First-principles data

We ran PBEsol on Cu3Pd3In2SnSb [Pm] (biaxially strained by +0.5% in the (001) plane) and found that its density of states within about 0.2 eV of the Fermi level is 0.284 states/eV per atom and its mean in-plane stress, positive in tension is 0.924 GPa.
When MoRuCoSi3 [Pmm2] is calculated with WC, the density of states within about 0.2 eV of the Fermi level is 0.475 states/eV per atom.